First-principles data

crystal & space group & system & method & remark & result \\
\hline
C15 TaCr2 & - & - & MN15-L & - & average DOS within approximately ±0.4 eV of the Fermi level 0.931 states/eV per atom \\
Zn6S5Se (10-10) surface & P31m & 5.7 Å thick film & HSE06 & - & average nearest-neighbour interatomic distance 2.291 Å; film thickness (nucleus to nucleus) 4.076 Å; smallest interatomic separation 2.249 Å \\
Sc5Ge2Te2 & Cmce & neutral Te vacancy, supercell of 36 atoms & r2SCAN & - & average outward movement of the atoms coordinating the defect site -0.023 Å; largest displacement of a host atom 0.075 Å \\
ZnAlNO & Pca21 & - & HSE06+BSE & - & reflectance at 589 nm 12.89 %; refractive index n (λ = 589 nm) 2.120 \\
KBaBi & P63/mmc & - & r2SCAN & - & theoretical energy gap 0.4 eV \\
TiPt2Al (110) surface & P4/mmm & 6.0 Å thick film & MS-B86bl & - & theoretical energy gap 0.0 eV \\
Be3ZnO4 & I-42m & (100) surface, 4.0 Å film & r²SCAN+D3(BJ)-ATM & doubtful: the cells may differ in a second way, such as a distortion that only some of them made, so their differences needn't come from the stated change & conduction band minimum below the vacuum level 5.6 eV \\
LiDySe2 & R-3m & - & PBEsol & - & lattice constant a 4.009 Å; lattice parameter c 19.11 Å \\
MgAgAs-type TiPtGe & - & - & HSE12 & - & theoretical widest gap in the density of states around EF 1.851 eV; theoretical HOMO-LUMO gap 1.851 eV \\
Sr2Fe3O3S2 & Pbam & N-for-S substitution, 1-in-8 replacement & r²SCAN+rVV10 & - & average DOS within approximately ±0.4 eV of the Fermi level 0.215 states/eV per atom; spin polarisation of the electronic states near the Fermi level -89.05 %; total spin moment per cell 49 μB; max. atomic spin moment ms 3.613 μB \\
MoAl & Fd-3m & - & LDA & doubtful: it includes the strain energy of another functional's geometry & ΔHf -0.2 eV/atom \\
SrCa2Zn2 & P4/mbm & Cd-for-Ca substitution, with 25% cadmium & HSE06 & - & average DOS within approximately ±0.4 eV of the Fermi level 0.592 states/eV per atom \\
Na5InO4 & Pmmn & S-for-O substitution (site 1 of 2), 1-in-16 replacement & PBEsol & - & substitution energy 1.4 eV \\
Sr2Ag3In4Sn & P-4m2 & neutral Sn on the In site (site 1 of 3), supercell of 30 atoms & v2-sregTM & - & average DOS within approximately ±0.4 eV of the Fermi level 0.396 states/eV per atom \\
Zr5Fe4Co & P4/mmm & (110) surface, 4.4 Å film & r2SCAN & - & workfunction 3.7 eV \\
YPt2Al3 & P-3m1 & Sn-for-Al substitution, 1-in-27 replacement & PBEsol & - & substitution energy 0.9 eV \\
TaSi4C5 & P3m1 & Ga-for-Ta substitution, 1-in-4 replacement & SCAN & - & average DOS within approximately ±0.4 eV of the Fermi level 0.078 states/eV per atom \\
Pt2Al3 & P-3m1 & Na substituting for Pt, 1 in 18 & PBEsol & doubtful & substitution energy 4.2 eV \\
ordered PbSe0.8Te0.2 (110) surface & I4/mmm & 12.4 Å thick film & PET-OMat-S (machine-learned potential) & - & specific surface energy 0.1 J/m^2 \\
MgAgCu2 (100) surface & I4/mmm & 5.8 Å thick film & SCAN+rVV10 & doubtful: it includes the strain energy of another functional's geometry & specific surface energy 1.3 J/m^2 \\
Sr2Ca (110) surface & I4/mmm & 8.7 Å thick film & HSE12 & - & theoretical energy gap 0.0 eV \\
KSnH (100) surface & Ama2 & 7.0 Å thick film & HSE06 & - & conduction band minimum below the vacuum level 1.4 eV \\
V2W3C2N3 & P3m1 & B-for-N substitution (next to 6 W), 1-in-12 replacement & BEEF-vdW & doubtful: it includes the strain energy of another functional's geometry & substitution energy -0.1 eV \\
Cs2TeO2F4 & C2/m & neutral Cs vacancy, 36-atom cell & MGGAC & - & total spin moment per cell 1 μB; max. atomic spin moment ms 0.199 μB \\